DFT results

## KLiPuBr5 (potassium lithium plutonium bromide) (C2/c, #15)
r2SCAN+rVV10 results
me* along c: 8.0 m0

## Sr2GaO3Cl (P4/nmm, #129)
DFT-r2SCAN results
modulus of elasticity in shear: 46.8 GPa
Young's modulus: 115 GPa
Poisson's coefficient ν: 0.23
D_calc: 4.98 g/cc
B: 61.9 GPa
universal elastic anisotropy index: 1.3

## Mg(O2)F2 (C2/m, #12)
r2SCAN+rVV10 results
hole density-of-states effective mass: 16 m0
valence band effective density of states Nv at room temperature: 1.5e+21 cm^-3
energy offset ΔE to the next same-spin valence band: 0.24 eV

## Ca-Mg-Cu compound CaMg2Cu (Cmcm, #63)
DFT-r2SCAN results
ε1 at 633 nm: -8.9
absorptive part ε2 of the complex permittivity for 633 nm light: 13